Computed values

formula & system & functional & remark & carbon partial atomic charge (IAO scheme, ground state) [e] \\
\hline
SiO$_{2}$ on the basal planes of 4H-SiC & C atom (bonded to 1 H at 1.10 Å and 3 Si at 1.86 to 1.87 Å; bonded to the added H; 1.0 Å into the 4H-SiC from the interface at the Si face (0001) of 4H-SiC) at a Si vacancy with added 3 H (charge 0; spin moment 1 μB; 3.1 Å into the 4H-SiC from the interface at the Si face (0001) of 4H-SiC) in a stack & hybrid DFT (HSE06) & one small model of the interface & -1.02 \\